Simulation summary

1. the gas-phase reaction ZrCl3(OEt) → ZrCl2(OEt) + Cl: PBE0-D3(BJ) Zr-Cl internuclear distance to the outgoing ligand in the undissociated reactant 2.344 Å, summed Wiberg-Mayer bond order to the departing ligand 0.98, compliance-based force constant of the bond that breaks 229 N/m, net charge on the dissociating ligand in the undissociated reactant from Bader analysis -0.64 e, electronic bond dissociation energy without fragment relaxation 514 kJ mol⁻¹
2. gas-phase reaction ZrCl2(OiPr)2 → ZrCl(OiPr)2 + Cl: PBE0-D3(BJ) Zr-Cl internuclear distance to the outgoing ligand in the undissociated reactant 2.373 Å, summed Wiberg-Mayer bond order to the departing ligand 0.90, compliance-based force constant of the bond that breaks 210 N/m, net charge on the dissociating ligand in the undissociated reactant from Bader analysis -0.68 e, electronic bond dissociation energy without fragment relaxation 525 kJ mol⁻¹
3. gas-phase reaction ZrCl3(OMe) → ZrCl2(OMe) + Cl: PBE0-D3(BJ) Zr-Cl internuclear distance to the outgoing ligand in the undissociated reactant 2.343 Å, summed Wiberg-Mayer bond order to the departing ligand 0.98, compliance-based force constant of the bond that breaks 230 N/m, net charge on the dissociating ligand in the undissociated reactant from Bader analysis -0.63 e, electronic bond dissociation energy without fragment relaxation 514 kJ mol⁻¹